First-principles data

InThH [Cmcm] / DFT (r2SCAN) / σ$_{abs}$/V for a small spherical nanoparticle in water at λ = 400–700 nm 16 μm²/μm³ / σ$_{abs}$/V for a small spherical nanoparticle in water at λ = 700–1350 nm 4.9 μm²/μm³
ZnPtRuMn [F-43m] / DFT (r2SCAN) / σ$_{abs}$/V for a small spherical nanoparticle in water at λ = 400–700 nm 12 μm²/μm³ / σ$_{abs}$/V for a small spherical nanoparticle in water at λ = 700–1350 nm 4.1 μm²/μm³
LaTa2Ir2 [I4/mmm] / DFT (r2SCAN) / σ$_{abs}$/V for a small spherical nanoparticle in water at λ = 400–700 nm 14 μm²/μm³ / σ$_{abs}$/V for a small spherical nanoparticle in water at λ = 700–1350 nm 6.3 μm²/μm³
Ga$_{5}$ZnAg$_{6}$ [C2/m] / DFT (r2SCAN) / σ$_{abs}$/V for a small spherical nanoparticle in water at λ = 400–700 nm 7.7 μm²/μm³ / σ$_{abs}$/V for a small spherical nanoparticle in water at λ = 700–1350 nm 2.3 μm²/μm³